DFT results

| formula | symmetry | system | functional | remark | directionally averaged hole effective mass (harmonic mean) [m0] |
|---|---|---|---|---|---|
| Ti3WN6 | Cmc2_1, No. 36 | on the lattice of Zr3WN6 | GGA-PBEsol | doubtful | 1.470 |